* KBaNpS4 in I4mm: r2SCAN+rVV10 mean atoms-in-molecules (AIM) charge on K 0.85 e, mean atoms-in-molecules (AIM) charge on Ba 1.54 e, mean atoms-in-molecules (AIM) charge on Np 2.01 e, mean atoms-in-molecules (AIM) charge on S -1.10 e
* NaCuSnO3 in Pnma: r2SCAN mean atoms-in-molecules (AIM) charge on Na 0.88 e, mean atoms-in-molecules (AIM) charge on Cu 0.53 e, mean atoms-in-molecules (AIM) charge on Sn 2.50 e, mean atoms-in-molecules (AIM) charge on O -1.30 e
* VMn6Ga3 in P2_1/m: r2SCAN mean atoms-in-molecules (AIM) charge on V 0.57 e, mean atoms-in-molecules (AIM) charge on Mn 0.17 e, mean atoms-in-molecules (AIM) charge on Ga -0.52 e
* Rh6Zn5As in Immm: r2SCAN mean atoms-in-molecules (AIM) charge on Rh -0.43 e, mean atoms-in-molecules (AIM) charge on Zn 0.49 e, mean atoms-in-molecules (AIM) charge on As 0.17 e